First-principles data

At the DFT-LDA level, aluminum tantalate in Cmmm, no. 65 (biaxial ε_∥ = +1%, (100) plane) shows a calculated smallest direct gap of 1.871 eV.